Simulation summary

zirconium titanium niobium nitride Zr$_2$Ti$_4$NbN$_7$ (R$\bar{3}$m)
functional: DFT-PBE
cell length a: 3.096 Å
lattice parameter c: 53.10 Å
volumetric mass density: 6.384 g/cm³
average nearest-neighbour interatomic distance: 2.178 Å
shortest center-to-vertex distance in the Zr coordination polyhedron: 2.247 Å
maximum distance from Zr to its first-shell neighbors: 2.257 Å

hafnium titanium silicide HfTiSi$_2$ (P2$_1$/m), -0.8% strain applied along the [100] axis
functional: DFT-PBE
cell length a: 5.100 Å
cell length b: 3.719 Å
lattice parameter c: 6.765 Å
volumetric mass density: 7.313 g/cm³
average nearest-neighbour interatomic distance: 2.532 Å
shortest center-to-vertex distance in the Ti coordination polyhedron: 2.603 Å